Formula & Method & Remark & Relative total energy (P3221 phase taken as zero) [meV atom⁻¹] \\
\hline
fluorite-type germanium(IV) oxide & r2SCAN & doubtful: it includes the strain energy of another functional's geometry & 651.2 \\
low cristobalite (silicon(IV) oxide) & PBE & doubtful: it includes the strain energy of another functional's geometry & -8.33 \\